Computed values

[PBEsol on r2SCAN+rVV10 geometries] Y in place of Hf paired with a vacancy of O at the 180° domain wall on (100) in polar orthorhombic (Pca21) Hf0.5Zr0.5O2, with the tetragonal pattern reversed and the polar layers in register, cations ordered in planes that alternate along c, charge +1, defect at (0, 0, 0) and (-0.25, -0.25, -0.25) of the non-polar parent's cell, 3-fold O site, one defect per 51 Å² of wall, wall moving with oxygen crossing the cation plane (remark: not checked against measurements): intrinsic domain-wall motion barrier (no defect) for the same wall area = 0.116 eV
[r2SCAN+rVV10//rev-vdW-DF2] an adlayer of EtCp on Ru(10-15), 1.35 nm² cell (remark: not checked against measurements): average formation energy per adsorbate at a coverage of 0.7 nm⁻², relative to gas-phase CH4 and H2 = 4.85 eV, average formation energy per adsorbate at a coverage of 1.5 nm⁻², relative to gas-phase CH4 and H2 = 4.99 eV, average formation energy per adsorbate at a coverage of 2.2 nm⁻², relative to gas-phase CH4 and H2 = 5.08 eV, average formation energy per adsorbate at a coverage of 3.0 nm⁻², relative to gas-phase CH4 and H2 = 5.32 eV
[rev-vdW-DF2] AlCl2(a) → AlCl(a) + Cl(a) on the Mo(110) facet (remark: this method missed its lab check): reaction barrier measured from the adsorbed reactant = 0.02 eV
[r2SCAN+rVV10] free-standing HfO2 slab (parent phase: polar orthorhombic Pca21, orientation: (001), cation layers: 8), c is the polar axis, no adsorbates, in-plane lattice allowed to relax, areas and surface polarity labels refer to the as-cut slab (remark: not checked against measurements; the film left that phase as it relaxed, and what it became depends on the search): ⟨dM–O⟩ for μ_2-O at the negative polar surface = 2.00 Å, average Bader charge of 2-fold cation-coordinated oxygen at the negatively polarized surface = -1.26 e, ⟨dM–O⟩ for μ_3-O at the negative polar surface = 2.05 Å, average Bader charge of 3-fold cation-coordinated oxygen at the negatively polarized surface = -1.29 e, ⟨dM–O⟩ for μ_4-O at the negative polar surface = 2.22 Å, average Bader charge of 4-fold cation-coordinated oxygen at the negatively polarized surface = -1.37 e
[DFT (PBEsol)] L12 Zr3Al, relaxed using the r2SCAN functional: specific Sharvin conductance, (001) plane = 0.511 ×10¹⁵ S/m², specific Sharvin conductance, (110) plane = 0.511 ×10¹⁵ S/m², specific Sharvin conductance, (111) plane = 0.491 ×10¹⁵ S/m²
[dielectric-dependent range-separated hybrid r2SCAN] O on P's site in free-standing monolayer phosphorene: thermodynamically stable charge state with the Fermi level at mid-gap = 0.00 e, most positive stable charge state = 1 e, stable charge state, min. = -1 e
[transition-state theory on rev-vdW-DF2//r2SCAN+rVV10] a-TiO2 slab with 4.1 surface OH per nm², reaction C2H3O2* + H2 → AcOH + H* at a full inhibitor layer of acetic acid (bound by AcOH + OH* → C2H3O2* + H2O; 4.1 per nm²), 1.46 nm² supercell, gas pressure 10 Pa (remark: r2SCAN+rVV10 missed its lab check on layers' densities and losses; one patch of a glass that a learned potential made): Arrhenius-form activation energy for release of the gaseous product from the surface at 250 °C = 0.97 eV, base-10 logarithm of the product desorption rate constant in s⁻¹ at 250 °C = 8.8
[transition-state theory on r2SCAN+rVV10] (0001) surface of β-Si3N4 covered by 6.0 NH2 and 6.0 NH per nm², reaction N-H* + SiHCl3 → N-SiHCl2* + HCl (first ligand exchange), 1.50 nm² supercell (remark: this method missed its lab check on barriers; a lower path may exist): log₁₀ of the rate of crossing the barrier from the gas, per free site, in s⁻¹, at p = 1 Torr and T = 100 °C = 4.1, log₁₀ of the rate of crossing the barrier from the gas, per free site, in s⁻¹, at p = 1 Torr and T = 200 °C = 3.3, log₁₀ of the rate of crossing the barrier from the gas, per free site, in s⁻¹, at p = 1 Torr and T = 300 °C = 2.9, log₁₀ of the rate of crossing the barrier from the gas, per free site, in s⁻¹, at p = 1 Torr and T = 400 °C = 2.6
[PBE0-D3(BJ)//ωB97X-D3(BJ)] the gas-phase dissociation C2H4 → CH2 + CH2, parent molecule: ethylene (remark: not checked against measurements): D_0 = 7.22 eV
[CCSD(T)//ωB97X-D3(BJ)] gas-phase dissociative electron attachment e⁻ + InMeF2 → InMeF⁻ + F (remark: not checked against measurements): thermodynamic threshold (T = 0 K) = 2.86 eV
[RPBE] Al-for-Co substitution at the Σ5 (310)[001] STGB of fluorite CoSi2, 0.89 nm² per solute atom (remark: not checked against measurements; the host has moments that may be an artifact; the fracture surfaces are metastable): Rice-Wang change in cleavage work per impurity atom (negative when embrittling), impurity at its minimum-energy site on either cleaved surface = -0.62 eV
[r2SCAN-D4//ωB97X-D3(BJ)] bond scission in a free La(NH2) molecule yielding La and NH2 (remark: not checked against measurements; an atom's spin-orbit lowering may be too small): D_0 = 3.83 eV
[CCSD(T)//PBE0-D3(BJ)] gas-phase reaction GeBr4 + H2O → GeBr3(OH) + HBr (remark: not checked against measurements; the barrier from the reactants' complex may be much higher): one-step barrier height in enthalpy at 298 K with respect to the free reactants = 103.0 kJ mol⁻¹
[r2SCAN meta-GGA] Si dangling bond (backed by three O) with added H near the interface of SiO2 on Si(001), at a depth of 3.1 Å in amorphous SiO2 from interface 1 (remark: one site in one model; a lower structure may be missing; the defect moves or rebonds away from this site; the same calculation in HSE06 missed its lab check): binding energy (positive if bound) relative to interstitial H 2.3 Å into the amorphous SiO2 (Fermi level at the CBM of Si) = 3.09 eV
[r2SCAN+rVV10] benzene adsorbed on bare Ge(100), with buckled dimers (p(2×2)), molecularly adsorbed at 0.78 per nm² (remark: this method missed its lab check): binding energy to the surface (negative if bound) = -0.73 eV
[HISS] a regular Hf-O bond near the interface of HfO2/nitrided SiO2 on Si(001), 1.1 Å into the amorphous SiO2 from interface 2, the first interface of SiO2 with HfO2, total charge 0, reaction: Hf-O + H2O → Hf-OH + H-O (remark: one path at one site in one model; not checked against measurements): initial-state energy on the reaction path, measured from the bare neutral site and isolated H2O = -0.21 eV
[r2SCAN+rVV10//rev-vdW-DF2] adsorbed SiCl3 on Si-terminated tetragonal MoSi2(112) (remark: the same calculation in rev-vdW-DF2 missed its lab check; some starts fell apart, so it may be short-lived): reaction energy to form it from the gases HCl, SiH4 and H2 = -3.68 eV
[rev-vdW-DF2] Si(100)-p(2×2) (clean, buckled dimers), band of the rock of CH3 bonded to Si (mixed with the antisymmetric Si-C stretch of CH3 bonded to Si; the 2nd highest in wavenumber of 3 such; 2 modes per cell) at the reacting site after the step SiMe3Cl → SiMe3* + Cl*, 1.2 nm² surface cell (remark: not checked against measurements; the product may have lower forms): out-of-plane IR intensity per cell = 0.9 km/mol
[harmonic transition-state theory on RPBE//rev-vdW-DF2] formation of cyclo[C(CH3)(SiH)CHCHCHCH]* and H* from cyclo[C(CH3)(SiH2)CHCHCHCH]* on the Si termination of PtSi(011) (lattice constants b < a < c) (remark: the saddle has no imaginary mode on a rigid slab): log10 kf(200 °C) in s⁻¹ = 5.4, log10 kf(300 °C) in s⁻¹ = 6.7, log10 kf(400 °C) in s⁻¹ = 7.5, common logarithm of the rate constant of the back reaction in s⁻¹ per site, at 300 °C and unit coverages = 5.1
[r2SCAN+rVV10] Si-substituted Hf0.5Zr0.5O2 with the tetragonal P42/nmc structure and an Si cation fraction of 6.25%, film constrained in plane to the (111) net of the polar phase, biaxially strained by -3%, own lowest-energy orientation, alloy modeled by one Hf15Zr15Si2O64 SQS (remark: the tetragonal cell is distorted, and is tetragonal only on average): average effective coordination number of Si = 4.0, average bond distance of Si to its bonded neighbors = 1.667 Å, average effective coordination number of Hf = 6.3, average bond distance of Hf to its bonded neighbors = 2.111 Å, average effective coordination number of Zr = 6.7, average bond distance of Zr to its bonded neighbors = 2.140 Å
[r2SCAN meta-GGA] low-density amorphous InGaZnO4 (4.75 g/cm³), Zn atom (bonded to 4 O; to 3 O without the defect; 2.33 Å from the defect) at an O vacancy holding one H (charge +1; as H on metal; the missing O was bonded to 2 Ga and 1 Zn; nearest metals Ga at 1.7 Å, Ga at 1.9 Å, Zn at 2.3 Å, Ga at 3.6 Å and In at 3.8 Å) (remark: not checked against measurements; a learned potential made the glass; without the cell's charged background, about 0.2 eV higher per unit of positive charge; with the core hole its sign may differ): initial-state zinc 1s core-electron binding energy minus its mean value in the film without defects = 0.51 eV, initial-state Zn 1s core-level binding energy shift relative to the same atom in the defect-free structure = 0.32 eV
[DFT (PBEsol)] wurtzite AlN (P63mc), interstitial Na, charge +1: d(Na–Al) for the 4th–6th nearest Al atoms = 2.51 Å, Na–Al stretching force constant for the 4th to 6th nearest Al atoms = 4.2 eV/Å²
[ωB97M-V//PBE0-D3(BJ)] gas-phase reaction La(Me-amd)3 + H2O → La(OH)(Me-amd)2 + HMe-amd, Me-amd: N,N'-dimethylacetamidinato (remark: not checked against measurements; the saddle lies below the separated products; the reactants first form a complex; the barrier from the reactants' complex may be much higher): one-step barrier height in enthalpy at 298 K with respect to the free reactants = -67.0 kJ mol⁻¹, Gibbs free energy of activation at 298 K and 1 bar (one step, relative to separated reactants) = -9 kJ mol⁻¹, Gibbs free energy of activation at 500 K and 1 bar (one step, relative to separated reactants) = 30 kJ mol⁻¹, Gibbs free energy of activation at 700 K and 1 bar (one step, relative to separated reactants) = 69 kJ mol⁻¹
[r2SCAN meta-GGA] near-interfacial V_O in an amorphous HfO2/In3GaZn2O8 bilayer, both layers amorphous, 1.2 Å into the amorphous In3GaZn2O8 from interface 1, total charge +1, reaction: H in the O vacancy → the vacancy + H on a nearby anion (remark: one path at one site in one model; the products have a lower arrangement; only H's modes are counted; not checked against measurements): ΔZPE of the forward barrier for H = -0.047 eV, zero-point energy correction to the forward activation energy, with deuterium = -0.033 eV, zero-point vibrational energy correction to the reverse activation barrier, ordinary hydrogen (¹H) = -0.170 eV, zero-point vibrational energy correction to the reverse activation barrier, deuterium isotope = -0.120 eV, zero-point vibrational energy (ZPVE) correction to the energy of reaction, with H = 0.123 eV, zero-point vibrational energy (ZPVE) correction to the energy of reaction, deuterium case = 0.087 eV